Calculated properties

Task: estimate the LDA (VWN) result for HfTi₂N₃ in P-3m1 (+1.6% biaxial strain parallel to (11-20)).
Answer: density of states within about 0.2 eV of the Fermi level 0.366 states/eV per atom